Calculated properties

## bare WC(0001), ending in W, ordered monolayer of the carboxylic acid C11H5F17O2 (R-COOH → RCOO* + ½ H2, R = 1H,1H,2H,2H-perfluorodecyl)
BEEF-vdW on rev-vdW-DF2 geometries results
remark: not checked against measurements; a small difference, which magnifies errors; at one density or more, a carboxylate has bent over, and binds through its carbon too
energy change per molecule added on taking the packing density from 2.28 to 2.73 per nm² (negative if energy is released): -2.7 eV
energy change per molecule added on taking the packing density from 2.73 to 3.42 per nm² (negative if energy is released): -2.5 eV

## gaseous SnMe2Br, name: bromodimethyltin
binary-encounter-Bethe (BEB) theory on G0W0 levels//ωB97X-D3(BJ) results
remark: this method missed its lab check
maximum total ionisation cross section by electron impact: 15.5 Å²

## (2×1) Si₀.₅Ge₀.₅(100) with one chlorine atom chemisorbed on each atom of the surface dimers, etch step (*Si)2SiCl2 + HCl(g) → (*Si)SiCl3 + *SiH (HCl breaking the Si-Si back bond; once the site has reacted with 1 HCl), reacting Si initially bonded to two Cl (2.06, 2.07 Å) and two Si (2.36, 2.38 Å), breaking the 2.38 Å bond, cell area 1.22 nm²
rev-vdW-DF2//r2SCAN+rVV10 results
remark: r2SCAN+rVV10 missed its lab check on barriers; includes the strain of a crowded layer; one random arrangement of the alloy; other bonds change too
activation barrier relative to the adsorbed reactants: 1.49 eV
transition-state energy relative to the separated reactants: 1.32 eV
backward barrier: 0.69 eV
largest energy rise from any state to a later one on the reaction profile (overall barrier): 1.49 eV

## Ga replacing Al near the interface of an amorphous Al₂O₃ layer on amorphous InGa₃Zn₂O₈, 1.2 Å from interface 2 in a-Al₂O₃, coordinated by 4 O
HISS results
remark: one site in one model; shallow levels aren't counted; includes a wider rearrangement of the stack
lowest-formation-energy charge state across the whole amorphous InGa₃Zn₂O₈ band gap: 0.00 e

## P diffusion into the Nb(110) surface, P coverage 1.6 nm⁻², inward, lowest-energy surface site → lowest-energy site at 2.15–4.3 Å depth
RPBE on rescaled rev-vdW-DF2 geometries results
remark: not checked against measurements
overall energy barrier without zero-point correction: 3.43 eV

## amorphous In-Ga-Zn-O (In:Ga:Zn = 10:1:1), In atom (bonded to 4 O; to 5 O without the defect; 2.76 Å from the defect) at interstitial H (charge +1; as a hydroxyl; nearest metals In at 2.6 Å, In at 2.6 Å, Zn at 2.7 Å, In at 2.8 Å and In at 3.3 Å)
r2SCAN results
remark: such values missed their lab check, which had only other elements; a learned potential made the glass
¹¹⁵In NQCC (C_Q): -267 MHz
asymmetry parameter η of the electric field gradient tensor: 0.24

## aqueous cleavage of the Si-H bond of Si(OSiH3)2(SiH3)-H (a cluster model of silicon's native oxide) by HF with H3O⁺, 3 extra explicit H2O, [preassociated etchant] = 1 M, associative mechanism
ωB97M-V/C-PCM//B3LYP-D4 results
remark: this method missed its lab check
Gibbs free energy barrier at 25 °C (largest rise from the reactants or any preceding minimum): 95.7 kJ/mol
common logarithm of the transition-state theory (TST) rate per bond per second with 1 molar pre-associated etchant at 25 °C: -4.0

## a-InGaZnO₄, initially bare, after adding HCl at 6.0 nm⁻², recoil ejection of Cl from the surface, outward normal impulse on the chlorine atom, bound to 1 surface zinc atom and recessed 0.59 Å from the highest atom, recoil energy 5.093 eV, one trajectory in a 1.16 nm² cell at 0 K
r2SCAN molecular dynamics results
remark: a learned potential made the glass
atomic-sphere magnetic moment of the Cl at t = 10.3 fs: 0.00 μ_B
atomic-sphere magnetic moment of the Cl at t = 20.8 fs: 0.00 μ_B
atomic-sphere magnetic moment of the Cl at t = 32.8 fs: 0.00 μ_B
atomic-sphere magnetic moment of the Cl at t = 46.3 fs: 0.00 μ_B
atomic-sphere magnetic moment of the Cl at t = 62.8 fs: 0.00 μ_B
atomic-sphere magnetic moment of the Cl at t = 80.8 fs: 0.24 μ_B